DFT results

crystal  method  remark  work function Φ of the detached electrode [eV]  work per unit area to separate the interface without relaxation [J/m2]
Mo₃Sr deposited on HfSiO₄  r²SCAN  a learned potential made the glass  2.511  2.142
crystalline PdRe deposited on ZrO₂  r²SCAN  a learned potential made the glass  4.975  2.123
largely disordered SrW deposited on HfO₂, with 2 O/nm² at the interface  r²SCAN  a learned potential made the glass  2.724  2.988
crystalline Ni deposited on HfO₂, with 7 O/nm² at the interface  r²SCAN  a learned potential made the glass  6.423  2.128
crystalline HfTaN2 on amorphous ZrO2 with 2 O/nm² between them  r²SCAN  a learned potential made the glass  4.798  4.595
Sn3Tl on amorphous Al2O3  r²SCAN  a learned potential made the glass  3.883  0.463
largely disordered BeW deposited on HfSiO₄, with 2 O/nm² at the interface  r²SCAN  a learned potential made the glass  4.616  1.960
crystalline HfRe deposited on HfO₂, with 2 O/nm² at the interface  r²SCAN  a learned potential made the glass  4.173  3.937